Calculated properties

[r²SCAN] Cu2AgGa2 [Cmmm]: ε2^inter(0.5 eV) = 48, ε2^inter(0.75 eV) = 43, ε2^inter(1 eV) = 34, ε2^inter(1.25 eV) = 29, ε2^inter(1.5 eV) = 24, ε2^inter(2 eV) = 17
[r²SCAN] Nb2AlSb3 [P-4m2]: ε2^inter(0.5 eV) = 23, ε2^inter(0.75 eV) = 23, ε2^inter(1 eV) = 14, ε2^inter(1.25 eV) = 13, ε2^inter(1.5 eV) = 15, ε2^inter(2 eV) = 17
[r²SCAN] hexagonal GaHf₄C₂Sb [P6̄m2, hexagonal]: ε2^inter(3 eV) = 10, ε2^inter(5 eV) = 9.5
[r²SCAN] tetragonal Pt₂Ge [P4/nmm, tetragonal]: ε2^inter(3 eV) = 13, ε2^inter(5 eV) = 9.4